PBEsol predicts that rhombohedral La2Fe17 (space group #166) (-1% biaxial strain in the (0001) plane) has a lattice constant a of 8.272 angstrom, a c of 12.29 angstrom, a crystal density of 8.392 g/cm3, an average nearest-neighbor distance ⟨d_NN⟩ of 2.431 angstrom, a min. Fe–1NN distance of 2.310 angstrom and a longest center-to-vertex distance in the Fe coordination polyhedron of 2.649 angstrom.
PET-MAD-S 1.6 (machine-learned potential) gives orthorhombic HfCuGa2 (space group #63) a V/N of 15.7 Å³/atom.
PBEsol gives tetragonal La2Ir3CuTl4 (space group #115) a V/N of 22.2 Å³/atom.
HSE03 predicts that Co2Pt2Ni3 (space group C2/m) (+2.4% uniaxial strain along [010]) has a net magnetic moment μ of 1.12 Bohr magnetons per atom.